First-principles data

According to GGA-PBE, the (11-20) NaKGe$_{7}$ surface (P3m1) (6.3 Å film) has a theoretical VBM–CBM gap of 0.00 eV.
At the HSE level, an ultrathin sheet of MoWP2Br2 shows a theoretical VBM–CBM gap of 0.87 eV.